DFT results

Task: estimate the MACE-MPA-0 (machine-learned potential) result for monoclinic Ga$_3$NPSb(010) surface [Cm] (3.7 Å film).
Answer: surface energy 0.35 J/m²

Q: What does optB88-vdW give for tetragonal SrAg$_2$GeSi [I4mm]?
A: The density of states within about 0.4 eV of the Fermi level is 0.310 states/eV per atom.

Task: estimate the optB88-vdW result for tetragonal RhPt$_2$Al$_3$(110) surface [P4/mmm] (6.2 Å film).
Answer: work function 4.83 eV

Q: What does MACE-MPA-0 (machine-learned potential) give for hexagonal ScPdGa [P-6m2]?
A: The elastic constant C44 is 29.61 GPa, the Poisson's ratio (Hill average) is 0.350, the longitudinal speed of sound in a polycrystal is 4.394 km/s, the transverse speed of sound in a polycrystal is 2.110 km/s and the elastic Debye temperature is 271.2 K.

Q: What does DFT-PBEsol give for cubic RuCuZn$_2$ [Fm-3m]?
A: The density of states within about 0.2 eV of the Fermi level is 0.304 states/eV per atom, the mean Fermi velocity is 6.109 10⁵ m/s, the shear modulus (Hill average) is 56.25 GPa, the Young's modulus (Hill average) is 152.4 GPa, the elastic constant C11 is 204.2 GPa and the elastic constant C12 is 160.6 GPa.

Q: What does DFT-PBEsol give for neutral interstitial H in tetragonal Pd$_{12}$Au$_3$Sb [P4/mmm] (32-atom cell)?
A: The density of states within about 0.4 eV of the Fermi level is 1.027 states/eV per atom.

Q: What does DFT-PBEsol give for tetragonal FePt$_5$(110) surface [P4/mmm] (7.7 Å film)?
A: The work function is 5.48 eV.

Task: estimate the DFT (r2SCAN) result for In substituting for Pd in delta-Pd2Al3 [P-3m1] (1 in 18).
Answer: density of states within about 0.4 eV of the Fermi level 0.205 states/eV per atom

Q: What does DFT-PBEsol give for trigonal Sc$_2$Zr$_3$N$_4$(10-10) surface [P-3m1] (11.1 Å film)?
A: The density of states within about 0.2 eV of the Fermi level is 0.553 states/eV per atom.

Task: estimate the rMS-RPBEl result for a neutral Y monovacancy (next to 7 Ag and 1 Ga) in rhombohedral Y$_4$Ag$_3$Ga [R-3m] (32-atom cell).
Answer: density of states within about 0.4 eV of the Fermi level 0.717 states/eV per atom

Task: estimate the rVV10 result for Sb substituting for Nb (site 2 of 3) in monoclinic Nb$_3$WSeTe$_7$ [Cm] (1 in 9).
Answer: density of states within about 0.4 eV of the Fermi level 0.639 states/eV per atom

Task: estimate the DFT (r2SCAN) result for a neutral Ta monovacancy in tetragonal ZrTa$_2$Ir$_9$ [P4/mmm] (24-atom cell).
Answer: mean outward shift of the defect site's first shell of neighbours -0.039 Å and largest shift of a host atom 0.145 Å

Q: What does DFT-PBEsol give for a neutral Ca vacancy in CaYNi2As2 [P-3m1] (24-atom cell)?
A: The density of states within about 0.4 eV of the Fermi level is 0.711 states/eV per atom.

Task: estimate the DFT (LDA) result for As substituting for Sn in hexagonal Ti$_2$SnN [P6$_3$/mmc] (1 in 8).
Answer: density of states within about 0.4 eV of the Fermi level 0.649 states/eV per atom

Task: estimate the HISS+SOC result for a 2D form of trigonal SbTeCl [P3m1] (2 layers).
Answer: calculated smallest direct gap 0.942 eV and hole mass (harmonic mean over directions) 1.155 m_e

Q: What does DFT (r2SCAN) give for Li substituting for Si (site 3 of 5) in 15R-silicon carbide (1 in 35)?
A: The calculated widest gap near the Fermi level is 1.379 eV and the calculated gap between filled and empty levels is 0.650 eV.
Measurements on undoped SiC (15R, R3m) find a band gap of 2.9 eV (indirect).